Simulation summary

An O atom (neighbours Ga at 1.85 Å (which has 4 O), Ga at 1.85 Å (4 O), Zn at 2.01 Å (3 O); 2.92 Å from the defect) at interstitial H (charge -1; as H on metal; nearest metals Zn at 1.7 Å, In at 2.2 Å, In at 2.2 Å, Ga at 2.9 Å and In at 3.3 Å) in amorphous InGaZnO4 of low density (4.75 g/cm³) was studied in LAK on r2SCAN geometries (remark: such values missed their lab check; a learned potential made the glass; usually not the lowest form at this charge; includes a lasting rearrangement of the glass; the sign means little, as η is near 1), where its oxygen-17 quadrupolar coupling C_Q equals 4.03 MHz and its asymmetry parameter of the nuclear quadrupole interaction equals 0.99.